Computed values

- GaInAsSb (P222_1), (110) facet, 13.0-Å-thick slab: PBEsol+D3(BJ) EA 4.01 eV
- GaAuSe2 (P4_2/m), (101) facet, 4.4-Å-thick slab: DFT (PBEsol) EA 3.87 eV
- Ga2AsSb (Pmn2_1), (100) facet, 4.2-Å-thick slab: DFT (PBEsol) EA 3.85 eV
- barium iridate (P6_3mc), (10-10) facet, 9.9-Å-thick slab: HISS (remark: doubtful) EA 3.98 eV
- Sc2SbBi (Pbcm), (100) facet, 8.3-Å-thick slab: HISS (remark: doubtful) EA 4.24 eV
- HfMoO4 (I41/amd), (110) surface, 5.3 Å film: r2SCAN+D3(BJ)-ATM EA 2.99 eV
- orthorhombic beryllium silicon nitride (Pna2_1), (010) facet, 8.6-Å-thick slab: r2SCAN meta-GGA EA 2.69 eV
- Pb3Se2Te (P2/m), (110) facet, 7.6-Å-thick slab: DFT (PBEsol) EA 4.17 eV